Calculated properties

## amorphous In-Ga-Zn-O (In:Ga:Zn = 3:2:1), O atom (bonded to 2 Ga and 1 Zn; 2.54 Å from the defect) at interstitial H (charge -1; as H on metal; nearest metals Ga at 1.7 Å, Ga at 1.9 Å, Ga at 2.8 Å, Ga at 2.9 Å and In at 3.3 Å)
HSE06 on r²SCAN geometries results
remark: such values missed their lab check; a learned potential made the glass; usually not the lowest form at this charge
C_Q(¹⁷O): 6.46 MHz

## m-HfO₂(1̄11) carrying 2.3 terminal OH/nm², 2.3 bridging OH/nm² and 2.3 H₂O/nm², reaction O-H* + SiH2(NEt2)2 → O-SiH2(NEt2)* + HNEt2 (first ligand exchange), surface supercell of 1.31 nm²
RPBE//r²SCAN+rVV10 results
remark: not checked against measurements; other bonds change too
reaction energy with both reactants and products at infinite separation: 0.17 eV
reaction energy excluding product desorption (separated reactants to adsorbed products): 0.43 eV
energy needed to release the adsorbed product into the gas phase: -0.27 eV

## freestanding 1T-PtSe₂ monolayer with one Cr adatom
HSE results
remark: the same atoms are lower as another defect; such sites, shapes and spins missed their lab check
spin magnetic moment per supercell, charge state +1: 5 μB
nearest-neighbour Cr–Se distance in charge state +1: 2.63 Å
z(Cr) − z(outer atomic plane), charge state q = +1: 1.57 Å
Bader charge of the Cr atom in charge state +1: 0.83 e
spin magnetic moment per supercell, charge state 0: 4 μB
nearest-neighbour Cr–Se distance in charge state 0: 2.42 Å

## the aqueous cleavage of the Si-O bond of Si(OSiH3)F2-OSiH3 (a cluster model of SiO2) by OH⁻, 1 further explicit water, etchant at 1 mol/L, associative path
r²SCAN-D4/SMD//B3LYP-D4 results
remark: this method missed its lab check; in ωB97M-V/SMD it lies below a neighboring minimum, so is no barrier from that side; with so few waters the separated reactants lie too high, so the etchant seems too reactive
ΔG‡(TS1) vs. separated reactants (Si–O formation + H transfer, 25 °C): 17.3 kJ/mol

## Ir(111) surface with a 1/4 ML (2×2) oxygen overlayer in fcc hollow sites, C atom (in C3CoNO4; bonded to O and Co) of reacted Co(CO)3(NO) (split into C2CoNO3 (on Ir) and CO (on Ir and O)), surface concentration Γ = 0.98 nm⁻²
r²SCAN ΔSCF on r²SCAN+rVV10 geometries results
remark: not checked against measurements; other products may be lower
C 1s CLS with the bare substrate's work function added, vs. gaseous Co(CO)₃(NO) (C site bonded to O and Co): -2.04 eV
initial-state part of the C 1s shift (relative to C bonded to O and Co in gaseous Co(CO)3(NO), after adding the adsorbate-free surface's work function): 0.42 eV
final-state (screening) part of the C 1s shift (relative to C bonded to O and Co in gaseous Co(CO)3(NO), after adding the adsorbate-free surface's work function): -2.46 eV

## V_O defect in the vicinity of the interface between a-Al₂O₃ and the (001) surface of SnO, 1.7 Å into the amorphous Al2O3 from interface 1, total charge +1, reaction: H in the O vacancy → the vacancy + H on a nearby anion
HSE06+D3(BJ) + transition-state theory with a kT/h prefactor results
remark: one path at one site in one model; the products have a lower arrangement; not checked against measurements
base-10 logarithm of the reverse rate constant (s⁻¹) including zero-point energy at 125 °C: 8.4
base-10 logarithm of the reverse rate constant (s⁻¹) including zero-point energy at 400 °C: 10.5

## cubic Mo (Im3̄m, No. 229), (100) cleavage with Zr replacing Mo atoms at the fracture plane, Zr areal density 2.52 nm⁻², i.e. 1 per 4 in-plane primitive cells, uncharged cell, interlayer spacing 1.58 Å at the cut
RPBE on rescaled r²SCAN geometries results
remark: not checked against measurements; may be of another magnetic state
change in work of separation per Zr solute atom vs. the undoped crystal, without surface relaxation: -1.03 eV
peak cohesive stress in unrelaxed cleavage, approximated by the stress at r2SCAN's peak-stress opening: 34.4 GPa
estimated change in peak cohesive stress (σ_max − σ_max,pure)/σ_max,pure at the r2SCAN peak-traction opening: -7.4 %

## monoclinic Ga₂O₃, (Hᵢ–Oᵢ) defect complex, total magnetic moment 1 μB for q = 0 and 0 μB for q = -1, metastable configuration at q = -1
HISS results
remark: one charge is never the lowest (negative U); the host also self-traps holes; such values missed their lab check
vertical emission energy for radiative hole capture at charge state -1: 1.08 eV
vertical hole photoionization energy of the defect in charge state 0: 5.32 eV

## Si(111) with a full monolayer of OH groups in on-top sites, band of the antisymmetric Mo-O stretch of O bonded to Mo (mixed with the bend of OH bonded to Si; one mode per cell) at the reacting site after the step O-H* + MoO2Cl2 → O-MoO2Cl* + HCl, simulation cell of 1.2 nm²
rev-vdW-DF2 results
remark: an idealized termination; the product may have lower forms
ν̃_harm: 920 cm-1

## the reaction Hf(MeCp)2(NH)* + H* → Hf(MeCp)(NH)* + MeCpH* on Hf/N-terminated HfN(100), MeCpH: 1-methylcyclopentadiene
RPBE//rev-vdW-DF2 results
remark: this method puts whole depositions too far uphill; an adsorbate's ring lies on the surface, and has nearly left its metal
reaction energy with each species adsorbed separately: 0.20 eV

## HfZrO₄ (Pc, No. 7), (C_O–C_O) defect complex, polar o-phase, alternating Hf/Zr (001) layers, q = +4, 4-coordinate O site, defect point group C1
HSE06 at r²SCAN's lattice results
remark: the structure may be metastable in r2SCAN
C–C bond length at the defect: 1.343 Å

## step CH₃CH₂OH* + F* → CH₃CH₂O* + HF* on Ru(0001) with a preadsorbed F coverage of 11.8 nm⁻², A = 1.02 nm²
optB88-vdW//rev-vdW-DF2 results
remark: the same calculation in rev-vdW-DF2 missed its lab check on clean surfaces' barriers; it binds differently on the clean surface
ETS(covered) − ETS(clean), both relative to the gas phase: 1.25 eV